Formula	Space group	Theory	Remark	E_mix (ref. KH and CsH, both Fm3̄m) [meV/atom]
KCs₃H₄	Pm3̄m	DFT (LDA)	doubtful: the cell and its end members may not have kept one structure	29.08